Computed values

compound & space group & theory & specific surface energy [J/m^2] \\
\hline
tetragonal WTc4(121) surface & I4/m, No. 87 & DFT-r2SCAN & 2.5 \\
rhombohedral BaCa2(AsO4)2(2-1-13) surface & R-3, No. 148 & DFT-r2SCAN & 0.8 \\